Computed values

Within r2SCAN molecular dynamics, the Ga PKA in GaN (P6₃mc, No. 186) (B4 (wurtzite) structure, knock-on atom with 4 bonds to N, 192-atom box at 0 K, impulse tilted about 3° from one bond and directed towards its other end, 3° from aiming at a first neighbour, at 108° to the c axis, N atom at forward distance 1.9 Å and lateral offset 0.1 Å, one simulation with 27.1 eV initial kinetic energy) is found to have a number of surviving Ga vacancies of 1, a number of surviving N vacancies of 0.00, a number of surviving interstitials, off-site atoms and antisites of 3, a number of atoms relocated to another lattice site of their own species of 0.00 and a final PKA distance d_final from its starting site of 3.2 angstrom.